With r2SCAN meta-GGA, we obtain for ordered SnS₀.₈Te₀.₂ (R3̄m, rhombohedral) (remark: without LO-TO splitting) an ω_max(Γ) of 221 cm⁻¹.
Calculations on RuPt₂Zn (P4/mmm, tetragonal) with PET-MAD-S 1.6 (machine-learned potential) yield a ΔHf of -0.11 eV atom⁻¹.